DFT results

compound  system  functional  remark  quadrupole coupling eQVzz/h of ²⁷Al [MHz]  net spin on the atom (in its Voronoi cell) [electrons]
alpha-aluminum oxide  interstitial tantalum, charge +2, spin 1/2, about Ci symmetry, nucleus: Al with 6 O at 1.77 to 2.22 Å, 2.33 Å from the atom with the most spin, mean of 2 alike  DD-PBE0 on HSE06 geometries  this charge is never the stable one  -10.7  0.006